Q: What does HSE06@PBE give for Sn4S2SeTe (space group Pm)?
A: The calculated Eg (direct) is 0.994 eV.

Task: estimate the SevenNet-0 (machine-learned potential) result for BiRuTi2O6 (space group R3).
Answer: stiffness matrix element C44 36.14 GPa, ν_VRH 0.385, longitudinal sound velocity vl (polycrystalline) 4.870 km/s, isotropic aggregate VS 2.103 km/s and Debye temperature derived from elastic moduli 311.9 K

Q: What does LDA give for TaNb3O8 (space group Pmmm) (remark: doubtful: it includes the strain energy of another functional's geometry)?
A: The formation enthalpy is -3.0 eV per atom.

Task: estimate the LAK result for KLiTa2O6 (space group Pmm2) (remark: doubtful).
Answer: hole effective mass (harmonic mean over directions) 1.706 m_e